DFT results

| compound | symmetry | case | functional | remark | result |
|---|---|---|---|---|---|
| α-Al2O3 | R-3c | interstitial Au, in its lowest form at each charge | DFT-r2SCAN | a doubtful state; not checked against measurements | lowest principal value of the defect elastic dipole, q = -1, Fermi energy at the valence-band maximum (expansion positive) 32.2 eV; elastic dipole tensor, middle principal component, q = -1, E_F at VBM, positive if the defect expands the lattice 44.2 eV; most positive principal value of the elastic dipole tensor for charge state -1, Fermi level pinned at the VBM (positive for an expansive defect) 52.2 eV |
| zircon (ZrSiO4) | - | silicon–oxygen divacancy (VSi–VO), charge -3, spin 1/2, about Cs symmetry, nucleus: O with 1 Si at 1.62 Å and 2 Zr at 2.15 to 2.25 Å, 2.15 Å from the atom with the most spin | DFT-HSE06 | - | ¹⁷O isotropic hyperfine coupling constant -33.9 MHz; ¹⁷O anisotropic HFCC A_aniso (A∥ = A_iso + 2A_aniso) -1.62 MHz; eQV_zz/h at the ¹⁷O nucleus -2.72 MHz; EFG asymmetry parameter η 0.86; Voronoi atomic spin population ρ 0.019 electrons; local s-channel spin population (PAW-sphere projection) 0.004 electrons |
| vapor-phase conversion of SnH2Cl2 and AlH3 into SnH3Cl and AlH2Cl by exchange of ligands | - | - | r2SCAN-D4//ωB97X-D3(BJ) | not checked against measurements | ΔH_r(T = 298 K) -81.4 kJ/mol |
| NH2/NH-terminated β-Si3N4(0001) (6.0 and 6.0 nm⁻², respectively) | - | reaction N-Zr(NEtMe)3* + NH3 + NH3 → N-Zr(NH2)(NEtMe)2* + HNEtMe + NH3 (co-reactant's ligand exchange; following N-H* + Zr(NEtMe)4 → N-Zr(NEtMe)3* + HNEtMe; the grafted Zr is bonded to one NH and one NH2 of the surface), cell area 1.50 nm² | r2SCAN+rVV10 | not checked against measurements; includes a rearrangement of the surface | co-adsorption energy of both molecules before reaction, negative if bound -1.04 eV |
| Cu2Al3 | P-3m1 | isolated [2-1-10] nanowire with a diameter of 0.74 nm, made, 12-atom Al7Cu5 repeat unit | DFT-r2SCAN | partly reconstructed from the ideal cut | average change in bond distances from the unrelaxed bulk cut to the optimized geometry 0.9 %; maximum internuclear distance across the wire 6.5 Å |
| Si | - | interstitial C atom next to an Al substitutional (C_i–Al_Si), total magnetization (μB): 1 for q = 0, 0 for q = -1, metastable minimum for q = -1 | DD-r2SCAN | such values missed their lab check | PL FWHM (0 K, hole capture, initial charge -1) 0.13 eV |
| SiH2I2* dissociation to SiHI2* + H* on the (112) face of Si-terminated tetragonal WSi2 carrying 6.4 CH per nm² | - | supercell area of 1.24 nm² | rev-vdW-DF2 | this method missed its lab check on clean surfaces' barriers; the surface itself rearranges; the layer rearranges into a higher form than its reference, and a lower one may exist; any barrier to entering the layer is left out; the saddle is mainly another motion than the bond's breaking | E_a,app (from the gas-phase reactant) 0.04 eV |
| molybdenum (100) (clean starting surface, added fluorine coverage 15.2 nm⁻²) | - | recoil ejection of F from the surface, outermost F atom with 2 F-Mo bonds to the surface, recoil along the outward surface normal, 0.79 nm² cell, 0 K | r2SCAN+rVV10 on r2SCAN geometries | the same calculation in r2SCAN missed its lab check on differences between elements' cohesive energies | energy to remove a neutral F atom to infinity without relaxation 4.82 eV |